## InScO₃ (R3c)
LDA results
elastic stiffness coefficient c33: 240.8 GPa
elastic stiffness coefficient c44: 75.32 GPa
isotropic Poisson ratio (VRH): 0.327
longitudinal sound speed in the polycrystalline material: 7.039 km s⁻¹
polycrystalline transverse sound velocity: 3.571 km s⁻¹
elastic Debye temperature θD: 522.1 K

## AlBP₂ (R3m)
LDA results
elastic stiffness coefficient c33: 291.5 GPa
elastic stiffness coefficient c44: 62.30 GPa
isotropic Poisson ratio (VRH): 0.229
Vickers hardness predicted by an empirical model: 11.15 GPa
longitudinal sound speed in the polycrystalline material: 8.896 km s⁻¹
polycrystalline transverse sound velocity: 5.274 km s⁻¹

## AgBiO₂ (R3̄m)
optB88-vdW results
elastic stiffness coefficient c33: 180.5 GPa
elastic stiffness coefficient c44: 12.58 GPa
isotropic Poisson ratio (VRH): 0.380

## MgSnS₂ (P4/mmm)
GGA-PBEsol results
elastic stiffness coefficient c33: 152.2 GPa
elastic stiffness coefficient c44: 25.93 GPa
isotropic Poisson ratio (VRH): 0.258
longitudinal sound speed in the polycrystalline material: 5.308 km s⁻¹
polycrystalline transverse sound velocity: 3.033 km s⁻¹
elastic Debye temperature θD: 362.4 K

## NaCuS (P4/nmm)
LDA results
elastic stiffness coefficient c33: 96.49 GPa
elastic stiffness coefficient c44: 30.37 GPa
isotropic Poisson ratio (VRH): 0.285
longitudinal sound speed in the polycrystalline material: 4.975 km s⁻¹
polycrystalline transverse sound velocity: 2.729 km s⁻¹
elastic Debye temperature θD: 362.3 K

## ordered Ga₀.₅Al₀.₅P (P3m1), at the lattice parameters of GaAlAs₂
LDA results
elastic stiffness coefficient c33: 135.2 GPa
elastic stiffness coefficient c44: 39.99 GPa
isotropic Poisson ratio (VRH): 0.154
longitudinal sound speed in the polycrystalline material: 6.236 km s⁻¹
polycrystalline transverse sound velocity: 3.986 km s⁻¹
elastic Debye temperature θD: 463.5 K

## AlIn₂N₃ (P3̄m1)
GGA-PBE results
elastic stiffness coefficient c33: 395.4 GPa
elastic stiffness coefficient c44: 100.8 GPa
isotropic Poisson ratio (VRH): 0.260
longitudinal sound speed in the polycrystalline material: 6.710 km s⁻¹
polycrystalline transverse sound velocity: 3.820 km s⁻¹
elastic Debye temperature θD: 560.2 K

## AuInO₂ (R3̄m)
r²SCAN+rVV10 results
elastic stiffness coefficient c33: 365.5 GPa
elastic stiffness coefficient c44: 13.61 GPa
isotropic Poisson ratio (VRH): 0.392
longitudinal sound speed in the polycrystalline material: 4.425 km s⁻¹
polycrystalline transverse sound velocity: 1.869 km s⁻¹
elastic Debye temperature θD: 257.0 K

## ordered Mg₀.₇₅Zn₀.₂₅O (R3̄m)
WC results
elastic stiffness coefficient c33: 336.5 GPa

## InAlO₃ (R3m)
LDA results
elastic stiffness coefficient c33: 348.3 GPa
elastic stiffness coefficient c44: 109.8 GPa
isotropic Poisson ratio (VRH): 0.304
longitudinal sound speed in the polycrystalline material: 7.471 km s⁻¹
polycrystalline transverse sound velocity: 3.966 km s⁻¹
elastic Debye temperature θD: 599.3 K

## InGa₂P₃ (I4̄m2)
r²SCAN results
elastic stiffness coefficient c33: 128.3 GPa
elastic stiffness coefficient c44: 58.50 GPa
isotropic Poisson ratio (VRH): 0.257
Vickers hardness predicted by an empirical model: 7.053 GPa
longitudinal sound speed in the polycrystalline material: 5.715 km s⁻¹
polycrystalline transverse sound velocity: 3.268 km s⁻¹

## Ca₂In₃As₃ (P4mm)
GGA-PBEsol results
elastic stiffness coefficient c33: 60.76 GPa
elastic stiffness coefficient c44: 24.46 GPa

## Zn4HfSiO8 (I-4)
GGA-PBEsol results
elastic stiffness coefficient c33: 154.7 GPa
elastic stiffness coefficient c44: 38.58 GPa
isotropic Poisson ratio (VRH): 0.385
longitudinal sound speed in the polycrystalline material: 5.344 km s⁻¹
polycrystalline transverse sound velocity: 2.311 km s⁻¹
elastic Debye temperature θD: 336.2 K

## ordered Si₀.₅Ge₀.₅ (P3m1)
GGA-PBEsol results
elastic stiffness coefficient c33: 171.2 GPa
elastic stiffness coefficient c44: 49.85 GPa
isotropic Poisson ratio (VRH): 0.223
Vickers hardness predicted by an empirical model: 8.382 GPa
longitudinal sound speed in the polycrystalline material: 6.318 km s⁻¹
polycrystalline transverse sound velocity: 3.774 km s⁻¹

## GaAl5N3As3 (P3m1)
GGA-PBEsol results
elastic stiffness coefficient c33: 190.0 GPa
elastic stiffness coefficient c44: 42.73 GPa
isotropic Poisson ratio (VRH): 0.309
longitudinal sound speed in the polycrystalline material: 6.287 km s⁻¹
polycrystalline transverse sound velocity: 3.302 km s⁻¹
elastic Debye temperature θD: 437.5 K

## CsRbCa₂I₆ (P4/mmm), at the lattice parameters of CsRbPb₂I₆
GGA-PBEsol results
elastic stiffness coefficient c33: 25.59 GPa
elastic stiffness coefficient c44: 4.71 GPa

## ordered GaP₀.₅As₀.₅ (R3m)
GGA-PBE results
elastic stiffness coefficient c33: 145.7 GPa
elastic stiffness coefficient c44: 40.57 GPa
isotropic Poisson ratio (VRH): 0.227
Vickers hardness predicted by an empirical model: 6.895 GPa
longitudinal sound speed in the polycrystalline material: 5.312 km s⁻¹
polycrystalline transverse sound velocity: 3.158 km s⁻¹

## GaAl₂P₂Sb (P3m1)
r²SCAN results
elastic stiffness coefficient c33: 160.3 GPa
elastic stiffness coefficient c44: 37.83 GPa
isotropic Poisson ratio (VRH): 0.249
Vickers hardness predicted by an empirical model: 6.676 GPa
longitudinal sound speed in the polycrystalline material: 6.010 km s⁻¹
polycrystalline transverse sound velocity: 3.473 km s⁻¹

## ordered Cd₀.₅Zn₀.₅Se (I4̄2d)
r²SCAN results
elastic stiffness coefficient c33: 73.22 GPa
elastic stiffness coefficient c44: 30.93 GPa
isotropic Poisson ratio (VRH): 0.334
longitudinal sound speed in the polycrystalline material: 4.001 km s⁻¹
polycrystalline transverse sound velocity: 1.996 km s⁻¹
elastic Debye temperature θD: 226.7 K

## MgSnN₂ (P3m1), at the lattice parameters of MgGeN₂
LDA results
elastic stiffness coefficient c33: 334.9 GPa
elastic stiffness coefficient c44: 21.39 GPa
isotropic Poisson ratio (VRH): 0.416
longitudinal sound speed in the polycrystalline material: 7.016 km s⁻¹
polycrystalline transverse sound velocity: 2.654 km s⁻¹
elastic Debye temperature θD: 392.6 K

## ScPO₄ (I4̄)
GGA-PBEsol results
elastic stiffness coefficient c33: 74.82 GPa
elastic stiffness coefficient c44: 17.31 GPa
isotropic Poisson ratio (VRH): 0.384
longitudinal sound speed in the polycrystalline material: 6.610 km s⁻¹
polycrystalline transverse sound velocity: 2.866 km s⁻¹
elastic Debye temperature θD: 345.6 K

## ordered In₀.₅Ga₀.₅P (P4̄m2), at the lattice parameters of InGaAs₂
LDA results
elastic stiffness coefficient c33: 84.55 GPa
elastic stiffness coefficient c44: 46.61 GPa
isotropic Poisson ratio (VRH): 0.168
longitudinal sound speed in the polycrystalline material: 4.830 km s⁻¹
polycrystalline transverse sound velocity: 3.052 km s⁻¹
elastic Debye temperature θD: 342.6 K

## SiSSe (P3m1)
LDA results
elastic stiffness coefficient c33: 33.31 GPa
elastic stiffness coefficient c44: 11.34 GPa

## pyrochroite MnH2O2 (P-3m1)
rev-vdW-DF2 results
remark: not the ground state
elastic stiffness coefficient c33: 59.30 GPa
elastic stiffness coefficient c44: 23.69 GPa
maximum local spin moment: 4.501 μ_B
isotropic Poisson ratio (VRH): 0.254
measured: ordered moment = 4.9 μB (trigonal, for Mn, 4.2 K)

## ordered W₀.₇₅Mo₀.₂₅Se₂ (P6̄m2)
rVV10 results
elastic stiffness coefficient c33: 55.89 GPa
elastic stiffness coefficient c44: 14.33 GPa

## Ca₂SbI (P3m1)
GGA-PBEsol results
elastic stiffness coefficient c33: 51.29 GPa
elastic stiffness coefficient c44: 0.51 GPa
isotropic Poisson ratio (VRH): 0.416

## TaSi3C2Ge2 (P3m1)
GFN1-xTB (tight binding) results
elastic stiffness coefficient c33: 226.5 GPa
elastic stiffness coefficient c44: 21.89 GPa
isotropic Poisson ratio (VRH): 0.379
longitudinal sound speed in the polycrystalline material: 5.039 km s⁻¹
polycrystalline transverse sound velocity: 2.227 km s⁻¹
elastic Debye temperature θD: 294.6 K

## Sc₂GaAlO₆ (R3)
GGA-PBE results
elastic stiffness coefficient c33: 246.0 GPa
elastic stiffness coefficient c44: 76.87 GPa

## Ge₂ZrHfO₆ (P4/mmm)
GGA-PBE results
elastic stiffness coefficient c33: 326.1 GPa
elastic stiffness coefficient c44: 48.60 GPa
isotropic Poisson ratio (VRH): 0.311
longitudinal sound speed in the polycrystalline material: 6.512 km s⁻¹
polycrystalline transverse sound velocity: 3.412 km s⁻¹
elastic Debye temperature θD: 472.3 K

## ordered Sc₀.₆In₀.₄N (I4/mmm)
GGA-PBE results
elastic stiffness coefficient c33: 292.7 GPa
elastic stiffness coefficient c44: 135.1 GPa
isotropic Poisson ratio (VRH): 0.230
longitudinal sound speed in the polycrystalline material: 7.560 km s⁻¹
polycrystalline transverse sound velocity: 4.476 km s⁻¹
elastic Debye temperature θD: 642.6 K

## Mg₂PI (R3m), at the lattice parameters of Mg₂PBr
PBE+D3 results
elastic stiffness coefficient c33: 63.19 GPa
elastic stiffness coefficient c44: 9.95 GPa

## AlPO4 (I-4)
GGA-PBEsol results
elastic stiffness coefficient c33: 60.03 GPa
elastic stiffness coefficient c44: 15.50 GPa
longitudinal sound speed in the polycrystalline material: 4.685 km s⁻¹
polycrystalline transverse sound velocity: 3.148 km s⁻¹
elastic Debye temperature θD: 408.1 K
measured: AlPO4 (α-quartz type, P3121): longitudinal speed of sound = 5.29 km/s (298 K, Hill average from single-crystal constants, ultrasonic pulse), transverse speed of sound = 3.55 km/s (298 K, Hill average from single-crystal constants, ultrasonic pulse), Debye temperature = 492.5 K (298 K, from elastic constants, ultrasonic pulse)